Task: estimate the N12 result for LuCuO2 in R-3m.
Answer: minimum optical phonon frequency ω$_{min}$ at the Γ point (imaginary modes negative) 107.9 1/cm, average electronic part of the relative permittivity 4.654, long-wavelength index of refraction (isotropic average) 2.157 and optical anisotropy Δn (n$_{e}$ − n$_{o}$) -0.131

Task: estimate the HSE06+D3(BJ) result for GaSeH in No. 1.
Answer: minimum optical phonon frequency ω$_{min}$ at the Γ point (imaginary modes negative) 57.90 1/cm

Task: estimate the hybrid DFT (HSE06) result for ordered Sn$_{0.5}$Ge$_{0.5}$ in No. 187.
Answer: minimum optical phonon frequency ω$_{min}$ at the Γ point (imaginary modes negative) 38.19 1/cm

Q: What does DFT-PBEsol give for CuAu-ordered copper aluminum disulfide?
A: The minimum optical phonon frequency ω$_{min}$ at the Γ point (imaginary modes negative) is 97.80 1/cm, the directionally averaged lattice thermal conductivity κ$_{L}$ at 300 K is 11.79 W m-1 K-1, the lattice contribution to the thermal conductivity normal to the c axis at 300 K is 12.76 W m-1 K-1, the c-axis component of the lattice thermal conductivity tensor at 300 K is 9.836 W m-1 K-1 and the isotopically pure lattice thermal conductivity κ$_{pure}$ at 300 K, averaged over x, y and z is 11.88 W m-1 K-1.

Task: estimate the hybrid DFT (HSE06) result for GeV$_{3}$C$_{3}$Sn in No. 38.
Answer: minimum optical phonon frequency ω$_{min}$ at the Γ point (imaginary modes negative) 55.75 1/cm

Q: What does PET-OMat-S (machine-learned potential) give for GeSi4C4Sn in P3m1?
A: The minimum optical phonon frequency ω$_{min}$ at the Γ point (imaginary modes negative) is 62.63 1/cm.

Q: What does hybrid DFT (HSE06) give for SrTiPt$_{2}$In in No. 119?
A: The minimum optical phonon frequency ω$_{min}$ at the Γ point (imaginary modes negative) is 66.84 1/cm.

Q: What does vdW-DF2 give for In4GaAs5 in Imm2 (-3% uniaxial strain along [100])?
A: The minimum optical phonon frequency ω$_{min}$ at the Γ point (imaginary modes negative) is 35.86 1/cm.

Task: estimate the r2SCAN+D4 result for Cs$_{2}$TlCl$_{5}$ in No. 107.
Answer: minimum optical phonon frequency ω$_{min}$ at the Γ point (imaginary modes negative) 27.63 1/cm, average electronic part of the relative permittivity 2.732 and long-wavelength index of refraction (isotropic average) 1.653

Q: What does DFT (r2SCAN) give for Ba2CuO3 in Immm (+0.5% uniaxial strain along [001])?
A: The minimum optical phonon frequency ω$_{min}$ at the Γ point (imaginary modes negative) is 89.01 1/cm.

Q: What does DFT (r2SCAN) give for ordered Pd$_{3}$Te$_{1.5}$Se$_{0.5}$ in No. 146?
A: The minimum optical phonon frequency ω$_{min}$ at the Γ point (imaginary modes negative) is 74.32 1/cm.

Task: estimate the r2SCAN+D3(BJ)-ATM result for magnesium sulfide in No. 160.
Answer: minimum optical phonon frequency ω$_{min}$ at the Γ point (imaginary modes negative) 78.30 1/cm, average electronic part of the relative permittivity 3.764, long-wavelength index of refraction (isotropic average) 1.940 and optical anisotropy Δn (n$_{e}$ − n$_{o}$) 0.015
When MgS (Fm-3m) is measured, the refractive index is 2.271 (at 589 nm, 298 K). When MgS (rock-salt, Fm-3m) is measured, the electronic permittivity is 5.11.

Q: What does HSE12 give for SrOs$_{2}$O$_{6}$ in No. 162?
A: The minimum optical phonon frequency ω$_{min}$ at the Γ point (imaginary modes negative) is -89.52 1/cm.

Q: What does hybrid DFT (HSE06) give for BaCa$_{2}$MgO in No. 123 (at the lattice parameters of BaSr$_{2}$MgO)?
A: The minimum optical phonon frequency ω$_{min}$ at the Γ point (imaginary modes negative) is -143.7 1/cm.

Q: What does vdW-DF-C09 give for BaHfP$_{2}$ in No. 166?
A: The minimum optical phonon frequency ω$_{min}$ at the Γ point (imaginary modes negative) is 89.43 1/cm.

Task: estimate the DFT (r2SCAN) result for TiCo$_{2}$Al$_{2}$ in No. 139 (4 GPa) (remark: doubtful).
Answer: minimum optical phonon frequency ω$_{min}$ at the Γ point (imaginary modes negative) 172.6 1/cm

Q: What does HISS give for ordered Sn$_{0.6}$Si$_{0.4}$ in No. 141?
A: The minimum optical phonon frequency ω$_{min}$ at the Γ point (imaginary modes negative) is 45.97 1/cm.

Q: What does DFT-PBEsol give for Au$_{2}$SiSe$_{3}$ in No. 9?
A: The minimum optical phonon frequency ω$_{min}$ at the Γ point (imaginary modes negative) is 21.94 1/cm.

Task: estimate the rev-vdW-DF2 result for rhombohedral graphite (C) in R-3m.
Answer: minimum optical phonon frequency ω$_{min}$ at the Γ point (imaginary modes negative) 854.9 1/cm

Task: estimate the HSE12s result for SrSnNb$_{2}$O$_{8}$ in No. 12.
Answer: minimum optical phonon frequency ω$_{min}$ at the Γ point (imaginary modes negative) 78.38 1/cm

Q: What does PET-OMat-S (machine-learned potential) give for CsF2 in I4/mmm (remark: doubtful: it relaxed to a cell whose proportions differ from the given one's by over 8%)?
A: The minimum optical phonon frequency ω$_{min}$ at the Γ point (imaginary modes negative) is 91.51 1/cm.

Task: estimate the PET-MAD-S 1.6 (machine-learned potential) result for La2PtAl3 in R-3m.
Answer: minimum optical phonon frequency ω$_{min}$ at the Γ point (imaginary modes negative) 72.08 1/cm

Q: What does DFT-PBEsol give for Sn2C in I-4m2?
A: The minimum optical phonon frequency ω$_{min}$ at the Γ point (imaginary modes negative) is 27.44 1/cm.

Q: What does PET-MAD-S 1.6 (machine-learned potential) give for Ti$_{5}$Pt$_{3}$ in No. 65?
A: The minimum optical phonon frequency ω$_{min}$ at the Γ point (imaginary modes negative) is 60.95 1/cm.